Computed values

According to DFT (PBEsol), Cs2SnF3Br in I4mm has a harmonic average of the effective mass of holes over crystal directions of 1.106 mₑ.

At the DFT (PBEsol) level, hexagonal Ga3Ag2Ba in P6/mmm shows a G_VRH of 32.24 GPa, a VRH-averaged elastic modulus E of 83.17 GPa, a second-order elastic constant C11 of 97.78 GPa, a second-order elastic constant C12 of 48.24 GPa, a second-order elastic constant C13 of 41.69 GPa and a second-order elastic constant C33 of 140.1 GPa.

According to RPA@r2SCAN, tetragonal CuV in P4/mmm has an enthalpy of formation of 0.15 eV/atom.

At the PET-MAD-S 1.6 (machine-learned potential) level, trigonal Ti2CN4 in P-3m1 shows a cell volume per atom of 10.5 Å3/atom.